Formula; Space group; Method; Decomposition energy (negative if stable) [meV atom⁻¹]
copper(I) perrhenate; I-4; r2SCAN+rVV10; 96